We ran RPBE//r2SCAN+rVV10 on the reaction Sc(SCH3)* + 2 F* → Sc vacancy + ScF2(SCH3)(g) at a top Sc atom (originally bonded to 5 F) on 5-fold site on the ScF$_{3}$(100) surface (1.62 nm^2 surface supercell) (remark: not checked against measurements; includes a rearrangement of the surface; the vacancy's form may be peculiar to r2SCAN+rVV10) and found that its energy required for desorption of the etch product is 4.60 eV. We ran r²SCAN on an O atom (bonded to 3 Ga; 2.29 Å from the defect) at an O vacancy holding one H (charge +1; as H on metal; the missing O was bonded to 3 Ga; nearest metals Ga at 1.6 Å, Ga at 2.8 Å, Ga at 3.0 Å, Ga at 3.1 Å and Ga at 3.3 Å) in amorphous Ga2O3 (remark: not checked against measurements; a learned potential made the glass; without the cell's charged background, about 0.2 eV higher per unit of positive charge; with the core hole its sign may differ) and found that its O 1s binding energy shift without final-state effects, relative to the O average in the defect-free film is -0.62 eV and its initial-state ΔBE(O 1s) vs. the same atom without the defect is -0.43 eV. When Au on Si's site next to S on Si's site in diamond cubic Si (Fd-3m) (net spin 2 μB at charge +1 and 1 μB at charge 0) is calculated with r²SCAN (remark: the spin is unsure; this method missed its lab check), the charge-state transition level (0/+) referenced to the VBM is 0.34 eV and the charge-state transition level (0/+) under the CBM is 0.44 eV. We ran r²SCAN on Ru (Fm-3m, No. 225) (under [110] uniaxial compressive stress) (remark: past the first instability in r2SCAN) and found that its transverse strain ε$_{⊥}$ orthogonal to [001] and the load under an applied compressive strain of 8% is 0.1 %, its transverse strain ε$_{⊥}$ orthogonal to [001] and the load under an applied compressive strain of 10% is 0.2 %, its transverse strain ε$_{⊥}$ orthogonal to [001] and the load under an applied compressive strain of 12% is 0.5 %, its transverse strain ε$_{⊥}$ orthogonal to [001] and the load under an applied compressive strain of 14% is 1.0 %, its transverse strain ε$_{⊥}$ orthogonal to [001] and the load under an applied compressive strain of 14.7% is 1.3 % and its transverse strain ε$_{⊥}$ orthogonal to [001] and the load under an applied compressive strain of 15.4% is 1.5 %. When the recoil ejection of MoS from the surface of S-modified Mo(110) (7.2 S nm⁻² added to the bare surface) (MoS kicked as a unit along the outward surface normal, shared ligands included, bound by 10 Mo-Mo, 1 Mo-S and 3 S-Mo bonds, Mo 1.72 Å below the topmost atom, 0.84 nm² supercell, T = 0 K, one 11.58 eV recoil trajectory) is calculated with r2SCAN molecular dynamics, the height gain of the MoS after 134.19 fs is 3.52 angstrom, the height gain of the MoS after 167.7 fs is 4.04 angstrom, the height gain of the MoS after 205.92 fs is 4.55 angstrom and the height gain of the MoS after 244.14 fs is 5.02 angstrom. When a Ga atom (bonded to 6 O; 3.72 Å from the defect) at an O vacancy holding one H (charge +1; as H on metal; the missing O was bonded to 2 In and 2 Ga; nearest metals In at 1.9 Å, Ga at 2.0 Å, In at 2.1 Å, Ga at 2.9 Å and Ga at 3.6 Å) in a-InGaO (In:Ga = 2:1) is calculated with LAK on r2SCAN geometries (remark: such values missed their lab check; a learned potential made the glass; includes a lasting rearrangement of the glass), the nuclear quadrupole coupling constant C_Q of ⁷¹Ga is 23.9 MHz. When the band of the antisymmetric Si-N stretch of N bonded to Hf and two Si (one mode per cell) at the reacting site before the step N-HfCl3* + N2H4 → N-HfCl2(NHNH2)* + HCl (earlier: HfCl4 binds at N-H and loses Cl as HCl) on β-phase Si$_{3}$N$_{4}$ (0001) surface with areal densities of 6.0 NH$_{2}$/nm² and 6.0 NH/nm² (supercell cross-section 1.5 nm²) is calculated with rev-vdW-DF2 (remark: not checked against measurements), the infrared intensity I$_{⊥}$ (per cell, field perpendicular to the surface plane) is 56 km/mol. We ran r2SCAN+rVV10 on tetragonal HfO$_{2}$:Al,Mo (P42/nmc, 6.25% Al and 3.12% Mo relative to all cations) (fully relaxed, single Hf$_{29}$Al$_{2}$MoO$_{64}$ SQS) (remark: not checked against measurements; the tetragonal cell is distorted, and is tetragonal only on average) and found that its ε$_{∞}$ (mean) is 4.70. When the carbon-chlorine pair (CAl–ClO) in α-Al$_{2}$O$_{3}$ (R-3c, No. 167) (most stable configuration of each charge state) is calculated with HSE (remark: not checked against measurements), the ΔE$_{f}$ (q = 0) at a hydrostatic volume change ΔV/V$_{0}$ = -1.5% is 282 meV, the ΔE$_{f}$ (q = 0) at a hydrostatic volume change ΔV/V$_{0}$ = +1.5% is -293 meV, the formation enthalpy change of the defect in charge state 0 with -2% equibiaxial strain in the (001) plane is 578 meV, the formation enthalpy change of the defect in charge state 0 with +2% equibiaxial strain in the (001) plane is -696 meV, the change in defect formation energy at -1% strain under uniaxial stress along [100] for charge state 0, most favorable orientation is 64 meV and the change in defect formation energy at +1% strain under uniaxial stress along [100] for charge state 0, most favorable orientation is -163 meV. We ran rev-vdW-DF2 on the band of the Si-O stretch of OH bonded to Si (mixed with the bend of OH bonded to Si; motion of the slab's own bonds; 7 modes per cell) at the reacting site before the step O-H* + Si(nPr)(OMe)3 → O-Si(OMe)3* + C3H8 on α-cristobalite SiO2(101) with 4.9 single silanols per nm² (1.6 nm² cell) (remark: such values missed their lab check in r2SCAN+rVV10) and found that its mean harmonic wavenumber weighted by IR intensity is 896 cm⁻¹. We ran harmonic transition-state theory on optB88-vdW//rev-vdW-DF2 on the surface reaction C$_{2}$H$_{5}$* + O* ⟶ C$_{2}$H$_{4}$* + OH* on the Ir(100) slab (remark: the same calculation in rev-vdW-DF2 missed its lab check on barriers; a lower path, on which other bonds change too, may exist) and found that its log10 of the forward rate coefficient in s⁻¹ per surface site at 200 °C, for unit coverages of the reactants is 4.6, its log10 of the forward rate coefficient in s⁻¹ per surface site at 300 °C, for unit coverages of the reactants is 5.8, its log10 of the forward rate coefficient in s⁻¹ per surface site at 400 °C, for unit coverages of the reactants is 6.7 and its base-10 logarithm of the per-site reverse rate constant in s⁻¹ at 300 °C and unit coverages is 1.9. We ran CCSD(T)//ωB97X-D3(BJ) on the gas-phase dissociative ionization e⁻ + SeMe(NHtBu) → SeMe + NHtBu⁺ (rearranged) + 2 e⁻ (remark: not checked against measurements) and found that its 0 K thermochemical threshold energy is 7.37 eV. When a gain peak (mostly the rock of CH3 bonded to N; the higher in wavenumber of 2 such) in the infrared difference spectrum (after less before, reacting groups only, field normal to the surface, 20 cm-1 line width) of the step Hf(NMe2)4 → Hf(NMe2)3* + NMe2* on clean Ge(100)-p(2×2) with buckled dimers (supercell cross-section 1.3 nm²) is calculated with r2SCAN+rVV10 (remark: the product may have lower forms), the harmonic frequency is 1276 cm⁻¹. When N(CH$_{3}$)$_{2}$(ads) → CH$_{3}$NCH$_{2}$(ads) + H(ads) on RhSi(011) (MnP structure, b < a < c), Si termination, Si precoverage 12.6 nm⁻² (cell cross-section 1.58 nm^2) is calculated with harmonic transition-state theory on optB88-vdW//rev-vdW-DF2 (remark: the same calculation in rev-vdW-DF2 missed its lab check on clean surfaces' barriers; the surface itself rearranges; the search may have missed a lower arrangement of the layer; the barrier may be too low, as DFT didn't follow the whole path), the log10 k$_{fwd}$ (s⁻¹) at 200 °C is 5.1, the log10 k$_{fwd}$ (s⁻¹) at 300 °C is 6.6, the log10 k$_{fwd}$ (s⁻¹) at 400 °C is 7.7 and the base-10 logarithm of the per-site reverse rate constant in s⁻¹ at 300 °C and unit coverages is 3.9. When C on O's site next to Sn on Hf's site in monoclinic HfO2 (P21/c) (charge +1, spin 1/2, on the O site with 3 Hf at a mean 2.08 Å, about C1 symmetry, nucleus: O with 1 C at 1.41 Å and 2 Hf at 2.13 to 2.22 Å, 1.41 Å from the atom with the most spin) is calculated with r2SCAN on HSE06 geometries (remark: this charge is never the stable one), the atomic spin population (Voronoi partitioning) is 0.080 electrons. When a fluorine interstitial (F$_{\mathrm{i}}$) in alpha-quartz GeO$_{2}$ (in the most stable geometry along its diffusion pathway) is calculated with GGA-PBEsol (remark: a rival form or path lies close; not checked against measurements), the minimum principal component of the elastic dipole tensor, charge state +1, Fermi level at the valence band maximum (positive for expansion) is 0.8 eV, the middle eigenvalue of the elastic dipole tensor, charge state +1, E$_{F}$ at the valence band maximum (positive for lattice expansion) is 1.8 eV and the elastic dipole tensor, max. principal value (q = +1, E$_{F}$ at VBM, > 0 for expansion) is 3.0 eV.